Computed values

- trigonal Mo2W2TiC5 [P3m1, trigonal]: WC (remark: doubtful: it includes the strain energy of another functional's geometry) formation energy from the elements -0.26 eV per atom
- cubic PtCo3N [Pm-3m, cubic]: DFT (r2SCAN) mean atomic volume 10.9 Å3/atom
- tetragonal Pb4Sb2O [I4/mmm, tetragonal]: hybrid DFT (HSE06) calculated band gap E_g 0.00 eV
- monoclinic ZnZr2N [C2/m, monoclinic]: AM05 density of states N(E) averaged over approximately E_F ± 0.4 eV 0.504 states/eV per atom
- orthorhombic PbSn3Co2 [Fmm2, orthorhombic], at 6 GPa: DFT (r2SCAN) unit cell dimension a 5.397 Å, b lattice parameter 8.931 Å, lattice constant c 8.841 Å, mass per unit volume 10.62 g/cm³, mean NN distance 2.683 Å, minimum first-shell coordination distance d_min of Pb 2.734 Å
- Ga3AsSb2 [P63mc]: DFT (PBEsol) formation energy from the elements -0.15 eV per atom
- hexagonal AuHgBa2As2 [P-6m2, hexagonal]: WC density of states N(E) averaged over approximately E_F ± 0.2 eV 0.653 states/eV per atom
- tetragonal VGeW [I4mm, tetragonal]: DFT (r2SCAN) formation energy from the elements -0.02 eV per atom
- tetragonal PdCoHf4 [P4/mmm, tetragonal]: PBEsol+DMFT largest long-lived d-shell local moment in the paramagnetic state 0.493 Bohr magnetons, largest equal-time local magnetic moment of any d shell 1.491 Bohr magnetons, mass enhancement m*/m 1.314
- hexagonal AgNiNb [P63/mmc, hexagonal]: rVV10 mean atomic volume 15.5 Å3/atom
- rock-salt SrO [Fm-3m, cubic], at 4 GPa: GW (G₀W₀@LDA) calculated band gap E_g 5.35 eV; vs observed: SrO (Fm-3m) at ambient pressure: band gap 5.8 eV
- tetragonal BaK2S2 [I4/mmm, tetragonal]: DFT (PBEsol) calculated band gap E_g 1.90 eV